- Ag$_{2}$GaSnTe$_{4}$ (Fmm2, No. 42): r2SCAN+rVV10 Im ε$_{inter}$ at ħω = 3 eV 6.8, Im ε$_{inter}$ at ħω = 5 eV 9.4
- KAmSe2 (R-3m): r2SCAN+rVV10 Im ε$_{inter}$ at ħω = 3 eV 1.6, Im ε$_{inter}$ at ħω = 5 eV 5.2
- Ca$_{2}$CuNNi (P4/mmm, No. 123): r2SCAN Im ε$_{inter}$ at ħω = 3 eV 7.4, Im ε$_{inter}$ at ħω = 5 eV 3.4
- Ca$_{2}$Ga$_{3}$Pt$_{4}$Y (P-4m2, No. 115): r2SCAN Im ε$_{inter}$ at ħω = 3 eV 8.5, Im ε$_{inter}$ at ħω = 5 eV 6.9
- Ag$_{5}$Ga$_{3}$ (P-4m2, No. 115): r2SCAN Im ε$_{inter}$ at ħω = 3 eV 8.3, Im ε$_{inter}$ at ħω = 5 eV 3.4
- AuBaGe$_{2}$ (Cmcm, No. 63): r2SCAN Im ε$_{inter}$ at ħω = 0.5 eV 4.4, Im ε$_{inter}$ at ħω = 0.75 eV 8.0, Im ε$_{inter}$ at ħω = 1 eV 11, Im ε$_{inter}$ at ħω = 1.25 eV 18, Im ε$_{inter}$ at ħω = 1.5 eV 22, Im ε$_{inter}$ at ħω = 2 eV 13
- CaZn$_{2}$ (P6/mmm, No. 191): r2SCAN Im ε$_{inter}$ at ħω = 3 eV 4.6, Im ε$_{inter}$ at ħω = 5 eV 4.9
- CaGe$_{3}$La (Cmcm, No. 63): r2SCAN Im ε$_{inter}$ at ħω = 0.5 eV 49, Im ε$_{inter}$ at ħω = 0.75 eV 31, Im ε$_{inter}$ at ħω = 1 eV 28, Im ε$_{inter}$ at ħω = 1.25 eV 24, Im ε$_{inter}$ at ħω = 1.5 eV 23, Im ε$_{inter}$ at ħω = 2 eV 13
- Al$_{2}$BaGe$_{2}$ (I4/mmm, No. 139): r2SCAN Im ε$_{inter}$ at ħω = 0.5 eV 27, Im ε$_{inter}$ at ħω = 0.75 eV 9.8, Im ε$_{inter}$ at ħω = 1 eV 6.7, Im ε$_{inter}$ at ħω = 1.25 eV 5.5, Im ε$_{inter}$ at ħω = 1.5 eV 11, Im ε$_{inter}$ at ħω = 2 eV 18
- Y2BiWO8 (Cmmm): r2SCAN Im ε$_{inter}$ at ħω = 0.5 eV 0.00, Im ε$_{inter}$ at ħω = 0.75 eV 0.00, Im ε$_{inter}$ at ħω = 1 eV 0.03, Im ε$_{inter}$ at ħω = 1.25 eV 0.12, Im ε$_{inter}$ at ħω = 1.5 eV 0.35, Im ε$_{inter}$ at ħω = 2 eV 1.3
- YZrCo4 (F-43m): r2SCAN Im ε$_{inter}$ at ħω = 3 eV 19, Im ε$_{inter}$ at ħω = 5 eV 6.2
- Ca3Zn2Al4 (C2/m): r2SCAN Im ε$_{inter}$ at ħω = 0.5 eV 27, Im ε$_{inter}$ at ħω = 0.75 eV 14, Im ε$_{inter}$ at ħω = 1 eV 32, Im ε$_{inter}$ at ħω = 1.25 eV 42, Im ε$_{inter}$ at ħω = 1.5 eV 39, Im ε$_{inter}$ at ħω = 2 eV 21
- Ge$_{6}$Pd$_{20}$Sr$_{3}$ (Fm-3m, No. 225): r2SCAN Im ε$_{inter}$ at ħω = 3 eV 10, Im ε$_{inter}$ at ħω = 5 eV 5.0
- Au$_{8}$SrZn$_{4}$ (I4/mmm, No. 139): r2SCAN Im ε$_{inter}$ at ħω = 0.5 eV 83, Im ε$_{inter}$ at ħω = 0.75 eV 74, Im ε$_{inter}$ at ħω = 1 eV 57, Im ε$_{inter}$ at ħω = 1.25 eV 37, Im ε$_{inter}$ at ħω = 1.5 eV 25, Im ε$_{inter}$ at ħω = 2 eV 14
- AuNa$_{2}$Sn$_{3}$ (P6$_{3}$/mmc, No. 194): r2SCAN Im ε$_{inter}$ at ħω = 0.5 eV 16, Im ε$_{inter}$ at ħω = 0.75 eV 13, Im ε$_{inter}$ at ħω = 1 eV 12, Im ε$_{inter}$ at ħω = 1.25 eV 16, Im ε$_{inter}$ at ħω = 1.5 eV 19, Im ε$_{inter}$ at ħω = 2 eV 31
- AcAl$_{4}$PtSi$_{2}$ (P4/mmm, No. 123): r2SCAN Im ε$_{inter}$ at ħω = 3 eV 20, Im ε$_{inter}$ at ħω = 5 eV 8.7
- Bi$_{3}$GePd$_{12}$ (P4/mmm, No. 123): r2SCAN Im ε$_{inter}$ at ħω = 0.5 eV 44, Im ε$_{inter}$ at ħω = 0.75 eV 24, Im ε$_{inter}$ at ħω = 1 eV 24, Im ε$_{inter}$ at ħω = 1.25 eV 27, Im ε$_{inter}$ at ħω = 1.5 eV 37, Im ε$_{inter}$ at ħω = 2 eV 37
- alpha-GeN$_{2}$Sr$_{2}$: r2SCAN Im ε$_{inter}$ at ħω = 3 eV 4.5, Im ε$_{inter}$ at ħω = 5 eV 5.1
- Pt$_{8}$V (I4/mmm, No. 139): r2SCAN Im ε$_{inter}$ at ħω = 3 eV 14, Im ε$_{inter}$ at ħω = 5 eV 5.4
- Cu$_{3}$Ga$_{3}$Rh (P6$_{3}$/m, No. 176): r2SCAN Im ε$_{inter}$ at ħω = 0.5 eV 97, Im ε$_{inter}$ at ħω = 0.75 eV 50, Im ε$_{inter}$ at ħω = 1 eV 23, Im ε$_{inter}$ at ħω = 1.25 eV 16, Im ε$_{inter}$ at ħω = 1.5 eV 15, Im ε$_{inter}$ at ħω = 2 eV 15
- AlMg$_{3}$ (Imm2, No. 44): r2SCAN Im ε$_{inter}$ at ħω = 0.5 eV 119, Im ε$_{inter}$ at ħω = 0.75 eV 134, Im ε$_{inter}$ at ħω = 1 eV 75, Im ε$_{inter}$ at ħω = 1.25 eV 39, Im ε$_{inter}$ at ħω = 1.5 eV 26, Im ε$_{inter}$ at ħω = 2 eV 13
- Pt$_{6}$RhZn (P4/mmm, No. 123): r2SCAN Im ε$_{inter}$ at ħω = 0.5 eV 110, Im ε$_{inter}$ at ħω = 0.75 eV 73, Im ε$_{inter}$ at ħω = 1 eV 58, Im ε$_{inter}$ at ħω = 1.25 eV 47, Im ε$_{inter}$ at ħω = 1.5 eV 41, Im ε$_{inter}$ at ħω = 2 eV 24
- Ba$_{2}$Pt$_{6}$SiZn (R-3m, No. 166): r2SCAN Im ε$_{inter}$ at ħω = 0.5 eV 53, Im ε$_{inter}$ at ħω = 0.75 eV 30, Im ε$_{inter}$ at ħω = 1 eV 23, Im ε$_{inter}$ at ħω = 1.25 eV 21, Im ε$_{inter}$ at ħω = 1.5 eV 19, Im ε$_{inter}$ at ħω = 2 eV 20
- Ge$_{7}$Hf$_{10}$ (P-31m, No. 162): r2SCAN Im ε$_{inter}$ at ħω = 3 eV 15, Im ε$_{inter}$ at ħω = 5 eV 11